compound, space group, system, method, remark, valence band maximum below the vacuum level [eV], lab value
Al2AsSb, R3m, "(11-20) surface, 6.3 Å film", PBE, -, 5.06, -
SnPtSe3S, -, sheet, PBEsol, -, 5.51, -
orthorhombic CsCNS, Pnma, "(100) surface, 12.3 Å slab", LDA, -, 5.51, -
rhombohedral zinc(II) sulfide, R3m, "(11-20) surface, 3.8 Å slab", PBEsol+D3(BJ), -, 6.15, ZnS (phase not stated): ionisation energy 7.6 eV
trigonal InGaN2, P3m1, "(11-20) surface, 10.1 Å slab", LDA, -, 5.77, -
GeSiO4, P-421m, "(100) surface, 6.5 Å film", PBE, -, 8.28, -
monoclinic BiSbSeTe2, Pm, "nanosheet, 2-layer-thick film", HSE06@PBE, doubtful, 4.96, -
hexagonal boron nitride, P-6m2, "nanosheet, layer count 1", r2SCAN, -, 6.06, -